Computed values

Crystal & Symmetry & System & Theory & Remark & Result & measured \\
\hline
4H-GaAs & - & - & DFT-r2SCAN & - & incompressibility 72 GPa & GaAs (F-43m): bulk modulus 75.5 GPa (300 K, adiabatic) \\
trigonal Zr3Ta6C7 & No. 162 & - & DFT-PBEsol & - & incompressibility 253 GPa & - \\
tetragonal Zn3Si2P2Se4 & No. 122 & - & DFT-r2SCAN & - & incompressibility 61 GPa & - \\
triclinic TlMn3Al7SnTe16 & No. 1 & - & DFT-HSE06 & - & formation energy -0.5 eV per atom & - \\
tetragonal GaClF2 & No. 130 & - & optB86b-vdW & - & magnetization M 0.0 μ_B/atom & - \\
cubic TlRh2O4 & No. 227 & - & DFT-r2SCAN & - & average volume per atom 13 Å³/atom & - \\
trigonal CsScTeSe & No. 164 & - & r²SCANh & - & average volume per atom 32 Å³/atom & - \\
monoclinic CaMgCd2S4 & No. 7 & - & DFT-HSE06 & - & calculated bandgap energy 3.3 eV & - \\
rhombohedral Hg2In8SnSe3S13 & No. 160 & Ag_i & DFT-r2SCAN & - & ΔV on adding one Ag atom 21.3 Å³; net spin moment change of the simulation cell after inserting one silver atom 0.00 μ_B & - \\
orthorhombic PaSiSe & No. 71 & - & DFT-r2SCAN & - & calculated density 7.78 g cm⁻³; decomposition energy ΔEd (compound minus competing phases) 308 meV atom⁻¹; cohesive energy per atom 5.32 eV per atom; total DOS at the Fermi energy 0.73 per eV per atom & - \\
gamma-Ca2SiO4 & Pnma & (121) surface & DFT-r2SCAN & - & γ_surf 1.2 J m-2 & - \\
monoclinic La6RhBi3Se2 & No. 12 & - & DFT-r2SCAN & the magnetic order is undecided & maximum local magnetic moment 0.10 μ_B; saturation magnetization 0.05 T; Fermi-level spin polarization magnitude 25 % & - \\
cubic Ta3MoNi2N(110) & No. 227 & NSP calculation & DFT-r2SCAN & - & γ_surf 3.1 J m-2 & - \\
monoclinic NdYB2N4(20-3) & No. 5 & - & DFT-r2SCAN & - & γ_surf 1.5 J m-2 & - \\
SrTi3O7 & P21/m & interstitial H & derived from HSE06, and from the study of a defect (r²SCAN, against HSE06's band edges, with one trapped carrier's self-interaction removed), and from the study of a defect (r²SCAN, against HSE06's band edges) & - & E_form(H⁺) at the H donor level 1.66 eV & - \\
rhombohedral Ba2PbTiO6 & No. 166 & - & G0W0@r²SCAN (with r²SCAN's spin-orbit coupling added) & - & calculated min. direct gap (G0W0, incl. SOC) 2.39 eV; calculated energy difference between the lowest direct and fundamental quasiparticle gaps (G₀W₀ including spin–orbit coupling) 0.00 eV & - \\
tetragonal Pd9Zn9Si2 & No. 107 & - & DFT-r2SCAN & - & average volume per atom 14 Å³/atom & - \\
tetragonal K2PbHgS4 & No. 121 & - & r²SCAN+rVV10 & - & incompressibility 28 GPa & - \\
monoclinic BaSn2O5(100) & No. 15 & - & DFT-r2SCAN & - & semilocal ionisation potential IP = E_vac − EV 3.92 eV; electron affinity Eea calculated with a semilocal XC functional 1.83 eV & - \\
hexagonal Zr3Nb2Ga3 & No. 193 & - & DFT-r2SCAN & - & calculated density 7.35 g cm⁻³; decomposition energy ΔEd (compound minus competing phases) -9 meV atom⁻¹; cohesive energy per atom 5.38 eV per atom; total DOS at the Fermi energy 0.44 per eV per atom & - \\
rhombohedral KAsS2 & No. 148 & - & r²SCAN+rVV10 & - & rigidity modulus 8 GPa; Young's modulus E 22 GPa & - \\
orthorhombic Cd6Zn(SH)S6Cl(010) & No. 31 & - & band alignment in G0W0 (on r²SCAN's bands) & about 1.0 eV less on a face of like energy & G0W0 ionization potential 8.12 eV; EA (G0W0, most stable surface) 5.39 eV & - \\
orthorhombic NiGa2 & No. 25 & - & DFT-r2SCAN & - & rigidity modulus 66 GPa; Young's modulus E 168 GPa & - \\
monoclinic FeRhSi2 & No. 4 & - & DFT-r2SCAN & - & calculated density 7.35 g cm⁻³; decomposition energy ΔEd (compound minus competing phases) 34 meV atom⁻¹; cohesive energy per atom 5.39 eV per atom; total DOS at the Fermi energy 0.24 per eV per atom & - \\